Computed values

At the DFT-r2SCAN level, Re₃MnIr₄ [Pmm2] shows a shear modulus G of 202 GPa and a Young's modulus (Y) of 507 GPa.
According to DFT-HSE06, Sr₂Sc₂O₅ [Ima2] has a theoretical lowest direct bandgap of 4.75 eV, a theoretical Eg (with SOC) of 4.75 eV, a density of 4.29 g/cm³ and an E_hull (compound itself excluded from the hull) of 23 meV/atom.